DFT results

crystal  symmetry  case  theory  remark  result  experimental value
I4/mcm KN3(100) on F-43m ZnS(110)  -  -  r2SCAN+rVV10 with HSE06 band edges  -  hole barrier from KN3 into ZnS -0.787 eV; electron barrier from ZnS into KN3 1.33 eV  -
BiGaO3/NaSbO3 heterojunction, (001) orientation, at the in-plane lattice constant of CaTiO3  -  -  a dielectric-dependent hybrid+SOC  -  hole barrier from BiGaO3 into NaSbO3 1.92 eV; calculated Eg(BiGaO3) 3.49 eV; calculated Eg(NaSbO3) 3.93 eV  -
HfIrScZn  F-43m  -  DFT-r2SCAN  -  mass density 11.42 g/cm³; E_compound − E_competing phases 49 meV atom⁻¹; cohesive energy 5.45 eV atom⁻¹; density of states at the Fermi level 0.39 per eV per atom  -
amorphous HfO2 with a Rh3Al metal gate  -  -  DFT-r2SCAN  a learned potential made the glass  vacuum work function of the separated metal slab 4.52 eV; unrelaxed W_sep 2.17 J m⁻²  -
Fm-3m Rh2P(110) on Pmc21 AlGaN2(100) [wurtzite (11-20)]  -  -  r2SCAN+rVV10  -  shortest interatomic distance across the interface 2.11 Å; interface dipole Δ 0.354 eV  -
N3Sc4Zn  P63/mmc  -  DFT-r2SCAN  -  bulk elastic modulus 138 GPa  -
Pnma SrHfO3(010) on Fm-3m MgO(100)  -  -  r2SCAN+rVV10 with HSE06 band edges  -  hole barrier from SrHfO3 into MgO -0.282 eV; electron barrier from MgO into SrHfO3 -1.23 eV  -
CsCl-type VTc(100)/tetragonal SnF4(001)  -  -  r2SCAN+rVV10  this method failed a lab check: work of separation  work of separation 3.20 J m⁻²  -
trigonal MgI2(0001)/cubic SrN2O6(111) interface  -  -  r2SCAN+rVV10 with HSE06 band edges  -  hole barrier from MgI2 into SrN2O6 3.19 eV; electron barrier from SrN2O6 into MgI2 1.55 eV  -
Au on top of InGaAs2(001)  -  -  r2SCAN with HSE06 band edges  this method failed a lab check: a barrier's change between two contacts on one III–V crystal; this method failed a lab check: a barrier's change between two nitrides or other such compounds on Si or Ge  ΦBn 0.0865 eV; ΦBp 0.432 eV  -
body-centered cubic Na(111)/rhombohedral NiTiO3(0001)  -  -  r2SCAN+rVV10  this method failed a lab check: work of separation  work of separation 1.38 J m⁻²  -
Ba3O5Ti  R3c  -  DD-r2SCANH with spin-orbit coupling  -  calculated bandgap 5.58 eV  -
B18OsRe5ScTi14  Amm2  -  DFT-r2SCAN  -  V/N 10.6 Å³ per atom  -
cubic BaF2(110)/cubic KCl(100) interface, coincidence cell 3  -  -  r2SCAN+rVV10 with HSE06 band edges  -  hole barrier from BaF2 into KCl -1.24 eV; electron barrier from KCl into BaF2 1.00 eV  -
F-43m ZnS(100) on Cm AlGa3N4(010) [wurtzite (11-20)]  -  -  r2SCAN+rVV10 with HSE06 band edges  -  hole barrier from ZnS into AlGa3N4 -0.190 eV; electron barrier from AlGa3N4 into ZnS -0.519 eV  -
cubic ThN(111) on top of wurtzite-stannite Cu2HgSiS4(010)  -  -  r2SCAN+rVV10 with HSE06 band edges  this method failed a lab check: a barrier's change between two metals on one substrate  ΦBn 0.879 eV; ΦBp 0.762 eV  -
DyTcB2  Pnma  partner: Al(111), face: (1 0 0)  r2SCAN+rVV10  -  DFT (r2SCAN+rVV10) work of adhesion to the aluminum (111) surface 3.03 J m⁻²; r2SCAN+rVV10 wetting ratio with Al(111) 1.38; interfacial energy γ with the aluminum (111) surface calculated using r2SCAN+rVV10 0.79 J m⁻²  -
B12BeN2  R-3m  -  r2SCAN+rVV10  -  mass density 2.58 g/cm³; E_compound − E_competing phases -75 meV atom⁻¹; cohesive energy 6.41 eV atom⁻¹  -
C2/m As2Te3(001) on P21/c As2S3(010)  -  -  r2SCAN+rVV10 with HSE06 band edges  -  hole barrier from As2Te3 into As2S3 1.39 eV; electron barrier from As2S3 into As2Te3 -0.654 eV  -
cubic LiBr(100)/monoclinic HfSe3(001) interface  -  -  r2SCAN+rVV10 with HSE06 band edges  -  hole barrier from LiBr into HfSe3 -1.29 eV; electron barrier from HfSe3 into LiBr 4.01 eV  -
tetragonal Ca4Sb2O(001)/tetragonal Ca4As2O(001) interface  -  -  r2SCAN+rVV10 with HSE06 band edges  -  hole barrier from Ca4Sb2O into Ca4As2O 0.710 eV; electron barrier from Ca4As2O into Ca4Sb2O 0.215 eV  -
Mg on top of ZnS(001)  -  -  r2SCAN with HSE06 band edges  this method failed a lab check: a barrier's change between two contacts on one III–V crystal; this method failed a lab check: a barrier's change between two nitrides or other such compounds on Si or Ge  ΦBn 1.16 eV; ΦBp 2.20 eV  Mg on ZnS: Schottky barrier for electrons 0.82 eV (300 K, vacuum cleaved, photoresponse)
hexagonal WSe2(0001)/tetragonal CaO2(001)  -  -  r2SCAN+rVV10  -  work of separation 0.370 J m⁻²; shortest interatomic distance across the interface 2.92 Å; interface dipole Δ 0.186 eV  -
hexagonal Hf2S(0001)/hexagonal Ti(0001)  -  -  r2SCAN+rVV10  -  work of separation 4.03 J m⁻²; shortest interatomic distance across the interface 2.79 Å; V_CPD -0.201 eV  -
monoclinic La2Si2O7(011)/cubic LaAlO3(110) interface  -  -  r2SCAN+rVV10 with HSE06 band edges  -  hole barrier from La2Si2O7 into LaAlO3 -0.926 eV; electron barrier from LaAlO3 into La2Si2O7 1.15 eV  -
Ca2N/1L-WS2 junction  -  -  r2SCAN+rVV10  -  unrelaxed work of adhesion 1.40 J m⁻²; interlayer spacing at the contact 2.59 Å; work function Φ of the contact 3.57 eV; E_vac(with sheet) − E_vac(without sheet) 0.817 eV  -
cubic CuCl(110)/orthorhombic perovskite YScO3(100)  -  -  r2SCAN+rVV10  -  work of separation 1.06 J m⁻²; shortest interatomic distance across the interface 1.84 Å; interface dipole Δ 1.07 eV  -
MgHf2Os  Fm-3m  -  DFT-r2SCAN  -  net magnetization 0.00 μ_B/atom  -
cubic NaCl(100)/TiO2(112) [I41/amd] interface  -  -  r2SCAN+rVV10 with HSE06 band edges  -  hole barrier from NaCl into TiO2 0.297 eV; electron barrier from TiO2 into NaCl 3.39 eV  -
t-ZrO2(001)/trigonal Te(10-10)  -  -  r2SCAN+rVV10  -  work of separation 0.344 J m⁻²; shortest interatomic distance across the interface 2.85 Å; interface dipole Δ 0.510 eV  -
tetragonal LaOCl(001)/tetragonal PrOI(001) interface  -  -  r2SCAN+rVV10 with HSE06 band edges  4f levels left out  hole barrier from LaOCl into PrOI -0.815 eV; electron barrier from PrOI into LaOCl 0.467 eV  -
Pd2Si on top of InGaAs2(001)  -  -  r2SCAN with HSE06 band edges  this method failed a lab check: a barrier's change between two contacts on one III–V crystal; this method failed a lab check: a barrier's change between two nitrides or other such compounds on Si or Ge  ΦBn -0.0101 eV; ΦBp 0.529 eV  -